DFT results

Compound, Space group, Case, Method, Remark, E_vac − E_F [eV]
MoNb2Ti (110) surface, Fm-3m, d_slab = 4.5 Å, HSE06, -, 4.37
IrPtZr4 (101) surface, P4/mcc, d_slab = 6.3 Å, SG4, -, 3.66
ZrTa2Ir2Ga2, R-3m, "(10-11) surface, 3.7 Å film", LDA, -, 4.53
Ag2Pd3Sn (010) surface, Cmmm, d_slab = 6.1 Å, HSE06, -, 4.26
Ag2SrZn (11-20) surface, R3m, d_slab = 4.5 Å, rev-vdW-DF2, -, 3.69
MgYGe, I4/mmm, "(001) surface, 22.7 Å film", HSE06, -, 2.96
BaCuSn2, Cmcm, "(001) surface, 6.9 Å film", r2SCAN, -, 3.63
Al6CoCu3 (11-20) surface, P3m1, d_slab = 4.1 Å, HISS, -, 4.61
Ga4Mg2Y (001) surface, C2/c, d_slab = 8.7 Å, LDA, -, 4.09
AgW7 (010) surface, Cmmm, d_slab = 8.9 Å, HISS, -, 4.84
BaScSi (100) surface, P4/nmm, d_slab = 4.8 Å, HSE06, doubtful, 2.62
Pd4Ag, R-3m, "(10-11) surface, 7.1 Å film", r2SCAN+SOC, -, 4.85
CoCu3Ni, -, "thin (11-20)-oriented layer, ~7 Å thick, outermost Co replaced by Ir", BLYP, -, 3.95
Cu4Mg5Pd (110) surface, P4/mmm, d_slab = 8.8 Å, SOGGA, -, 3.85
MgPt2In, -, "(100) film, about 8 Å thick ({110} on the underlying tetragonal axes), with Sn for the outermost In", r2SCAN, -, 4.24
BTe4Zr4 (010) surface, C2/m, d_slab = 5.6 Å, PBEsol, -, 4.11